Calculated properties

PBEsol gives TiPdGe (101̄0) (#189) (13.2 Å film) an average nearest-neighbor distance ⟨d_NN⟩ of 2.534 Å, a slab thickness d between the centres of the outermost atoms of 11.82 Å and a min. internuclear distance of 2.433 Å.
PBEsol predicts that the (100) surface of BaZn2Sn2 (P4/nmm) (4.7 Å film) has an average nearest-neighbor distance ⟨d_NN⟩ of 2.808 Å, a slab thickness d between the centres of the outermost atoms of 2.740 Å and a min. internuclear distance of 2.618 Å.
rVV10 gives a 2D form of boron nitride (#187) (4 layers) an average nearest-neighbor distance ⟨d_NN⟩ of 1.455 Å, a z_max − z_min of the atomic positions of 9.983 Å and an average layer-to-layer distance of 3.327 Å.
PBEsol gives corundum-type gallium sesquioxide (0001) (9.0 Å film) an average nearest-neighbor distance ⟨d_NN⟩ of 1.877 Å, a slab thickness d between the centres of the outermost atoms of 6.845 Å and a min. internuclear distance of 1.779 Å.
r2SCAN predicts that MgZnO₂ (1 1 0) (#123) (12.7 Å film) has an average nearest-neighbor distance ⟨d_NN⟩ of 2.110 Å, a slab thickness d between the centres of the outermost atoms of 10.70 Å and a min. internuclear distance of 2.090 Å.
PBE predicts that FeNiSi₂ (1 0 0) (#4) (8.9 Å film) (remark: doubtful) has an average nearest-neighbor distance ⟨d_NN⟩ of 2.318 Å, a slab thickness d between the centres of the outermost atoms of 7.278 Å and a min. internuclear distance of 2.285 Å.
PBEsol predicts that In₄GaTe₅ (1 0 0) (#12) (18.6 Å film) has an average nearest-neighbor distance ⟨d_NN⟩ of 2.954 Å, a slab thickness d between the centres of the outermost atoms of 17.59 Å and a min. internuclear distance of 2.822 Å.
PBE predicts that In₂CO (112̄0) (#156) (5.5 Å film) has an average nearest-neighbor distance ⟨d_NN⟩ of 2.160 Å, a slab thickness d between the centres of the outermost atoms of 4.119 Å and a min. internuclear distance of 2.134 Å.
PBEsol gives Y₂CO (101̄0) (#166) (6.0 Å film) an average nearest-neighbor distance ⟨d_NN⟩ of 2.219 Å, a slab thickness d between the centres of the outermost atoms of 4.729 Å and a min. internuclear distance of 2.143 Å.
PBE predicts that CdZnS₂ (112̄0) (#160) (6.0 Å film) has an average nearest-neighbor distance ⟨d_NN⟩ of 2.354 Å, a slab thickness d between the centres of the outermost atoms of 4.445 Å and a min. internuclear distance of 2.277 Å.
PBEsol gives the (100) surface of PtNiSi2 (Pmn21) (7.0 Å film) an average nearest-neighbor distance ⟨d_NN⟩ of 2.303 Å, a slab thickness d between the centres of the outermost atoms of 5.261 Å and a min. internuclear distance of 2.229 Å.
PBE gives monoclinic aluminum orthoniobate (0 0 1) (6.2 Å film) an average nearest-neighbor distance ⟨d_NN⟩ of 1.875 Å, a slab thickness d between the centres of the outermost atoms of 4.625 Å and a min. internuclear distance of 1.794 Å.
LDA predicts that the (110) surface of tetragonal WSi2 (I4/mmm) (4.5 Å film) has an average nearest-neighbor distance ⟨d_NN⟩ of 2.517 Å, a slab thickness d between the centres of the outermost atoms of 2.432 Å and a min. internuclear distance of 2.517 Å.
PBEsol predicts that LiSbTe₂ (1 0 0) (#113) (3.7 Å film) has an average nearest-neighbor distance ⟨d_NN⟩ of 2.773 Å, a slab thickness d between the centres of the outermost atoms of 1.573 Å and a min. internuclear distance of 2.770 Å.
PBEsol predicts that the (010) surface of Ta3As2P (Imm2) (5.1 Å film) has an average nearest-neighbor distance ⟨d_NN⟩ of 2.518 Å, a slab thickness d between the centres of the outermost atoms of 3.788 Å and a min. internuclear distance of 2.448 Å.
r2SCAN gives the (101) surface of Ni2TlS2 (I4/mmm) (7.1 Å film) an average nearest-neighbor distance ⟨d_NN⟩ of 2.300 Å, a slab thickness d between the centres of the outermost atoms of 6.264 Å and a min. internuclear distance of 2.093 Å.
PBEsol gives the (0001) surface of ilmenite-type ZnTiO3 (R-3) (18.4 Å film) an average nearest-neighbor distance ⟨d_NN⟩ of 1.897 Å, a slab thickness d between the centres of the outermost atoms of 16.46 Å and a min. internuclear distance of 1.857 Å.
PBEsol gives the (100) surface of Au2Cu5 (C2/m) (8.7 Å film) an average nearest-neighbor distance ⟨d_NN⟩ of 2.526 Å, a slab thickness d between the centres of the outermost atoms of 7.838 Å and a min. internuclear distance of 2.484 Å.
PBEsol gives the (100) surface of Sr4BiSb (I4mm) (10.0 Å film) an average nearest-neighbor distance ⟨d_NN⟩ of 3.321 Å, a slab thickness d between the centres of the outermost atoms of 8.864 Å and a min. internuclear distance of 3.149 Å.
PBE predicts that scandium orthoaluminate (112̄0) (#161) (5.1 Å film) has an average nearest-neighbor distance ⟨d_NN⟩ of 1.880 Å, a slab thickness d between the centres of the outermost atoms of 4.156 Å and a min. internuclear distance of 1.784 Å.
PBE predicts that HfZrSi₂ (0 1 0) (#11) (3.8 Å film) has an average nearest-neighbor distance ⟨d_NN⟩ of 2.575 Å, a slab thickness d between the centres of the outermost atoms of 2.128 Å and a min. internuclear distance of 2.431 Å.
PBEsol predicts that Ga₄AlPAs₄ (1 0 0) (#119) (4.0 Å film) has an average nearest-neighbor distance ⟨d_NN⟩ of 2.369 Å, a slab thickness d between the centres of the outermost atoms of 3.107 Å and a min. internuclear distance of 2.281 Å.
rev-vdW-DF2 gives a 2D form of carborundum (#187) (1 layer) an average nearest-neighbor distance ⟨d_NN⟩ of 1.786 Å, a z_max − z_min of the atomic positions of 0.000 Å and a lattice parameter a of 3.093 Å.
LDA predicts that CsCl-type cobalt monoaluminide (1 1 0) (5.9 Å film) has an average nearest-neighbor distance ⟨d_NN⟩ of 2.388 Å, a slab thickness d between the centres of the outermost atoms of 4.128 Å and a min. internuclear distance of 2.352 Å.